Computed values

Ni₄SiGe₃ (Pm) ((010)-plane biaxial strain: -0.75%) was studied in DFT-PBEsol, where its distance from Si to its farthest first-shell neighbor equals 2.421 Å and its ε⊥ (normal to the (010) plane) equals 0.986 %.

Within DFT-PBE, GeSi₅N₈ (Pm) (ε_[100] = -0.8%, uniaxial) is found to have a distance from Si to its farthest first-shell neighbor of 1.768 Å and an average transverse strain of 0.219 %.